When NbRh2Al3 in P4/mmm is calculated with optPBE-vdW, the electronic density of states near the Fermi level (within about 0.2 eV) is 0.398 states/eV per atom.
We ran HSE on Hf2V3Pt in R-3m and found that its electronic density of states near the Fermi level (within about 0.2 eV) is 0.615 states/eV per atom.
We ran r²SCAN on PdIrGeSi in P4mm and found that its electronic density of states near the Fermi level (within about 0.2 eV) is 0.395 states/eV per atom, its avg. Fermi velocity vF is 5.774 10⁵ m/s, its Drude ħω_p (rms average over x, y and z) is 5.227 eV, its in-plane Drude plasma frequency is 5.235 eV, its ħω_p,c is 5.210 eV and its direction-averaged ρλ is 12.10 10⁻¹⁶ Ω m².
When V3NbCN3 in P3m1, no. 156 (lattice parameters set to NbW3CN3 values) is calculated with r²SCAN (remark: doubtful: the average over energy may be far from the value at the Fermi level itself, and can even change the other way), the electronic density of states near the Fermi level (within about 0.2 eV) is 0.532 states/eV per atom.
We ran GGA-PBEsol on CoLaGe3 in I4mm, no. 107 and found that its electronic density of states near the Fermi level (within about 0.2 eV) is 0.375 states/eV per atom, its Drude ħω_p (rms average over x, y and z) is 3.461 eV, its in-plane Drude plasma frequency is 3.420 eV, its ħω_p,c is 3.540 eV, its direction-averaged ρλ is 20.05 10⁻¹⁶ Ω m² and its basal-plane resistivity scaling figure of merit (ρ0λ) is 21.54 10⁻¹⁶ Ω m².
When Zr3N2 in R-3m, no. 166 (lattice parameters set to Ti3N2 values) is calculated with r²SCAN, the electronic density of states near the Fermi level (within about 0.2 eV) is 0.304 states/eV per atom.
When AlMgBa in I4/mmm, no. 139 is calculated with r2SCAN+SOC, the electronic density of states near the Fermi level (within about 0.2 eV) is 0.635 states/eV per atom.
When Ti6BSb2 in P-62m, no. 189 is calculated with r2SCAN+rVV10, the electronic density of states near the Fermi level (within about 0.2 eV) is 0.416 states/eV per atom.
We ran rev-vdW-DF2 on VW3CN in Imm2, no. 44 (+3% (010) biaxial strain) and found that its electronic density of states near the Fermi level (within about 0.2 eV) is 0.438 states/eV per atom.
When NbPt2S6 in C2/m is calculated with r2SCAN+rVV10, the electronic density of states near the Fermi level (within about 0.2 eV) is 0.527 states/eV per atom.
When AlHfC2 in P4/mmm, no. 123 is calculated with LDA, the electronic density of states near the Fermi level (within about 0.2 eV) is 0.583 states/eV per atom and the avg. Fermi velocity vF is 4.494 10⁵ m/s.
When hafnium digermanide in Cmcm, no. 63 (+1.5% equibiaxial strain in (001), other strain components zero) is calculated with LDA, the electronic density of states near the Fermi level (within about 0.2 eV) is 0.293 states/eV per atom.
We ran HSE12 on CuRu2Nb3 in P4/mmm, no. 123 and found that its electronic density of states near the Fermi level (within about 0.2 eV) is 0.599 states/eV per atom.
We ran vdW-DF-cx on HfNi in P21/m, no. 11 and found that its electronic density of states near the Fermi level (within about 0.2 eV) is 0.620 states/eV per atom and its avg. Fermi velocity vF is 3.109 10⁵ m/s.
When WPd3 in I4/mmm (at 10 GPa) is calculated with r²SCAN, the electronic density of states near the Fermi level (within about 0.2 eV) is 0.591 states/eV per atom and the avg. Fermi velocity vF is 4.324 10⁵ m/s.
We ran r²SCAN on Cu2KAs2 in I4/mmm, no. 139 and found that its electronic density of states near the Fermi level (within about 0.2 eV) is 0.297 states/eV per atom, its Drude ħω_p (rms average over x, y and z) is 4.163 eV, its in-plane Drude plasma frequency is 4.163 eV, its ħω_p,c is 4.163 eV, its direction-averaged ρλ is 18.73 10⁻¹⁶ Ω m² and its basal-plane resistivity scaling figure of merit (ρ0λ) is 18.68 10⁻¹⁶ Ω m².
We ran r²SCAN on rock-salt gallium telluride in Fm-3m, no. 225 (+0.75% (001) biaxial strain) and found that its electronic density of states near the Fermi level (within about 0.2 eV) is 0.401 states/eV per atom, its avg. Fermi velocity vF is 11.21 10⁵ m/s, its strain-induced change in total energy is 0.478 meV per atom and its mean in-plane stress (negative in compression) is 0.637 GPa.
We ran HSE on ScPt2Ag in I4/mmm and found that its electronic density of states near the Fermi level (within about 0.2 eV) is 0.274 states/eV per atom and its avg. Fermi velocity vF is 7.626 10⁵ m/s.
We ran optPBE-vdW on SnSi4Ge2C in Pm and found that its electronic density of states near the Fermi level (within about 0.2 eV) is 0.124 states/eV per atom.
We ran GGA-PBEsol on Zn2CdMg in I4/mmm, no. 139 (lattice parameters set to MgAuZn2 values) and found that its electronic density of states near the Fermi level (within about 0.2 eV) is 0.291 states/eV per atom, its avg. Fermi velocity vF is 11.58 10⁵ m/s, its Drude ħω_p (rms average over x, y and z) is 9.334 eV, its direction-averaged ρλ is 7.725 10⁻¹⁶ Ω m², its in-plane Drude plasma frequency is 9.243 eV and its ħω_p,c is 9.423 eV.
When NiRhIrTa in Pmmm, no. 47 (lattice parameters set to HfIrRhNi values) is calculated with GGA-PBEsol, the electronic density of states near the Fermi level (within about 0.2 eV) is 0.829 states/eV per atom, the avg. Fermi velocity vF is 2.769 10⁵ m/s, the largest on-site spin moment is 0.000 Bohr magnetons, the Drude ħω_p (rms average over x, y and z) is 4.178 eV and the direction-averaged ρλ is 10.15 10⁻¹⁶ Ω m².
When GaInNAs in Pm, no. 6 is calculated with HSE, the electronic density of states near the Fermi level (within about 0.2 eV) is 0.098 states/eV per atom.
When PtSrGe2 in R-3m, no. 166 is calculated with LDA, the electronic density of states near the Fermi level (within about 0.2 eV) is 0.311 states/eV per atom and the avg. Fermi velocity vF is 7.054 10⁵ m/s.
We ran PBEsol+SOC on CuAuCo in P3m1, no. 156 (+3% (11-20) biaxial strain) and found that its electronic density of states near the Fermi level (within about 0.2 eV) is 0.986 states/eV per atom, its largest on-site spin moment is 1.780 Bohr magnetons and its largest magnitude of the atomic orbital moment μL is 0.124 Bohr magnetons.